Computed values

We ran r2SCAN on Mo2FeKO8(10-10) (P-3m1) (t_film = 4.9 Å) and found that its ionization potential is 5.68 eV.

We ran r2SCAN on InSbO3(11-20) (R3m) (t_film = 5.9 Å) (remark: doubtful: the cells may differ in a second way, such as a distortion that only some of them made, so their differences needn't come from the stated change) and found that its ionization potential is 6.82 eV.

We ran r2SCAN on RhCa2F8(001) (C2/m) (t_film = 8.5 Å) and found that its ionization potential is 6.44 eV.

We ran PBEsol on LuCsTe2(11-20) (P6_3/mmc) (t_film = 8.8 Å) and found that its ionization potential is 4.29 eV.

When Cd2Tl3I7(010) (Pbam) (t_film = 22.1 Å) is calculated with HSE06, the ionization potential is 6.09 eV.

When the (101) surface of LaNbO4 (I41/a) (9.7 Å film) is calculated with HSE12s, the ionization potential is 6.53 eV.

When ordered Mg0.5Zn0.5O(100) (Pmmn) (t_film = 4.5 Å) is calculated with HSE06, the ionization potential is 5.19 eV.

When the (001) surface of Rb2PdH2 (I4/mmm) (6.3 Å film) is calculated with r2SCAN+rVV10+SOC, the ionization potential is 1.84 eV.

We ran TASK on Al2Sr3O6(101) (I4/mmm) (t_film = 7.4 Å) and found that its ionization potential is 4.39 eV.

We ran r2SCAN on HgAg2GeS2Se2(110) (Fmm2) (t_film = 5.8 Å) and found that its ionization potential is 5.99 eV.

When ordered In0.6Ga0.4As0.4Sb0.6(11-20) (R3m) (t_film = 4.4 Å) is calculated with LDA, the ionization potential is 5.09 eV.

When VLuO3 perovskite(100) (t_film = 11.1 Å) is calculated with r2SCAN, the ionization potential is 3.73 eV.

When the (100) surface of CdSnO3 (Pnma) (8.4 Å film) is calculated with HSE06, the ionization potential is 7.25 eV.

We ran rVV10 on a sheet of W3S4Te2 (Cm) (1 layer) (remark: doubtful) and found that its ionization potential is 4.77 eV.

We ran AM05 on In2Mg2Sr2Ba(11-20) (R-3m) (t_film = 5.2 Å) and found that its ionization potential is 1.69 eV.

We ran optB88-vdW on a (010) film of Li2TlCl3 (about 8 Å thick (on the ordered crystal's own axes), with Rb for the outermost Tl) and found that its ionization potential is 6.10 eV.